Simulation summary

DFT (PBEsol) gives ScGa2Al2N5 [Cm] (remark: doubtful: it includes the strain energy of another functional's geometry) a total-energy difference E − E(ordered C2/m) of -3.571 meV per atom. DFT-LDA gives LuAg$_{2}$GaO$_{4}$ [P1, No. 1] (remark: doubtful: it includes the strain energy of another functional's geometry) a total-energy difference E − E(ordered C2/m) of -11.39 meV per atom.